Computed values

[GGA-PBEsol] Sn5CGe4 (I-4, No. 82): volume = 25.4 Å³/atom
[r²SCAN] (100) PtNi8 surface (I4/mmm, No. 139), 15.0 Å thick film: surface energy = 2.37 J/m2
[rSCAN] Ba4Mg4Pb3Ge (I4mm, No. 107): computed band gap = 0.00 eV
[HISS] GaAl2As3 (Pmn21), (100) surface, 4.0 Å film: electron affinity = 3.48 eV
[r²SCAN] ordered Ta0.5Nb0.5Mo3 (P4/mmm, No. 123), neutral Nb_Mo defect (site 3 of 3), supercell of 32 atoms: density of states within about 0.4 eV of the Fermi level = 0.512 states/eV per atom
[GGA-PBEsol] ordered Sn0.1875Ge0.4375Si0.375 (R3m, No. 160), neutral Si_Ge defect (site 4 of 7), 48-atom cell, chemical potentials of the pure elements (remark: doubtful: it relaxed to a cell whose proportions differ from the given one's by over 8%): formation energy = 0.08 eV
[HSE06] (10-10) Cd5ZnTe6 surface (P31m, No. 157), 20.4 Å thick film: mean distance to the nearest neighbour = 2.752 Å, distance between the film's outermost nuclei = 18.86 Å, shortest distance between two atoms = 2.634 Å
[r²SCAN] Sc4Si2TeSe (P2/m, No. 10): density = 4.187 g/cm³, mean distance to the nearest neighbour = 2.741 Å, mean distance from Te to its 6 nearest neighbours = 2.925 Å, mean distance from Se to its 6 nearest neighbours = 2.867 Å
[HSE06] (11-20) LuLaO2 surface (R-3m, No. 166), 8.4 Å thick film (remark: doubtful: it includes the strain energy of another functional's geometry): surface energy = 1.38 J/m2
[HSE06] Ca2MnI6 (P-31m, No. 162): computed band gap = 4.06 eV
[HSE06] (10-11) WPd4 surface (R-3m, No. 166), 4.8 Å thick film (remark: doubtful: it includes the strain energy of another functional's geometry): surface energy = 1.76 J/m2
[mBEEF] Mg8In3 (C2/m): density of states within about 0.4 eV of the Fermi level = 0.399 states/eV per atom
[r²SCAN] AlB2-type MgB2 (P6/mmm, No. 191), Cr_Mg defect, 1 out of 8: density of states within about 0.4 eV of the Fermi level = 0.201 states/eV per atom, spin polarisation near the Fermi level = -1.49 %, net spin moment of the cell = 2.816 μB, largest spin moment on one atom = 2.577 μB
[r²SCAN+D3(BJ)-ATM] Ca2SnO4 (Pbam, No. 55), Ir_Sn defect, 1 out of 4: substitution energy = 3.58 eV
[N12] CrHfCN (P4/mmm), Pb substituting for Hf, 1 in 8 (remark: doubtful: it includes the strain energy of another functional's geometry): substitution energy = 8.47 eV
[HSE06] MgAu6Ag (P-6m2), Li substituting for Au (site 2 of 2), 1 in 18: density of states within about 0.4 eV of the Fermi level = 0.244 states/eV per atom
[r²SCAN] (010) FeAs4 surface (C2/m, No. 12), 11.2 Å thick film: magnetic moment = 0.27 μB/atom
[r²SCAN] In7As2Sb5 (P1, No. 1), Sn_In defect (site 1 of 7), 1 out of 14: lattice constant a = 4.572 Å, lattice constant b = 10.19 Å, lattice constant c = 11.18 Å, mean distance from the doped site to its 4 nearest neighbours = 2.856 Å, change in volume per atom = 0.919 %
[BEEF-vdW] (11-20) Co4PdNi surface (P-6m2, No. 187), 3.8 Å thick film: work function = 4.75 eV
[r²SCAN+SOC] (100) Mo2Rh2Pt5 surface (C2/m, No. 12), 4.1 Å thick film: density of states within about 0.2 eV of the Fermi level = 1.196 states/eV per atom
[r²SCAN] Pt7Ag5 (P2/m), (100) surface, 5.9 Å film: surface energy = 1.73 J/m2
[r²SCAN] Ti3Mo3Ru7 (R3m): density of states within about 0.4 eV of the Fermi level = 1.179 states/eV per atom
[GGA-PBEsol] In6P5As (C2, No. 5): volume = 25.8 Å³/atom
[HSE06] Al3In2P2Sb3 (Imm2): computed band gap = 1.46 eV
[GGA-PBEsol] ordered Sn0.5Ge0.5Se2, 2D sheet: electron affinity = 5.48 eV
[GGA-PBEsol] (11-20) TiMo2SiC4 surface (P3m1, No. 156), 6.6 Å thick film: work function = 4.32 eV
[r²SCAN] Ca4IrCu (C2/c, No. 15): volume = 27.9 Å³/atom
[GAM] (110) Pb3Sn2S3Se2 surface (I4mm, No. 107), 8.9 Å thick film (remark: doubtful: it includes the strain energy of another functional's geometry): surface energy = 0.15 J/m2
[HSE06] (100) BaMg2Si2 surface (I4/mmm, No. 139), 9.2 Å thick film: computed band gap = 0.00 eV
[GGA-PBEsol] (10-10) Sc2Au4ZnGa surface (R-3m, No. 166), 6.6 Å thick film: density of states within about 0.2 eV of the Fermi level = 0.576 states/eV per atom
[GW (G0W0 from PBEsol)] RbNaPb2As2 (P3m1, No. 156): computed smallest direct gap = 0.773 eV
[GGA-PBEsol] K2H2Co3V2O10 (C2/m, No. 12): lattice constant a = 14.95 Å, lattice constant b = 5.805 Å, lattice constant c = 5.153 Å